Computed values

compound & symmetry & system & method & remark & result \\
\hline
gadolinium oxytelluride (Gd$_{2}$O$_{2}$Te) & I4/mmm, tetragonal & - & HSE06 hybrid DFT & - & calculated minimum direct energy gap 3.00 eV; calculated SOC-corrected band gap 1.96 eV \\
Be$_{2}$PbSiP$_{4}$ & I-4, tetragonal & (100) surface & r2SCAN meta-GGA & - & γ$_{surf}$ 0.95 J m⁻² \\
Mn$_{2}$Ge$_{3}$O$_{8}$ & C2/m, monoclinic & - & Boltzmann equation in r²SCAN+U & - & off-diagonal share of the phonon thermal conductivity at 300 K in an r2SCAN+U BTE calculation 3.78 %; r2SCAN+U BTE mode-averaged phonon linewidth normalized by frequency at 300 K 1.74 % \\
BaZnGa & P-6m2, hexagonal & - & r2SCAN meta-GGA & the magnetic order is undecided & net magnetic moment μ 0.07 μB per atom \\